First-principles data

According to RPBE at r2SCAN's lattice, the C–Al complex (C_O–Al_Hf) in ordered Hf0.5Zr0.5O2 in Pc, #7 (orthorhombic (polar), (001) planes occupied alternately by Hf and Zr, defect charge +3, O site with CN = 3, C1 local symmetry) has a ⟨d(C–O)⟩ over 2 O neighbors of the defect C of 1.305 angstrom and a ⟨d(Al–O)⟩ over 3 O neighbors of the defect Al of 1.841 angstrom.